DFT results

[DFT-PBE] Bi6Te6Se2S, isolated sheet (remark: doubtful: it includes the strain energy of another functional's geometry): alloy formation energy referenced to the corresponding Bi2Te2Se and Bi2Te2S sheets = 2.131 meV per atom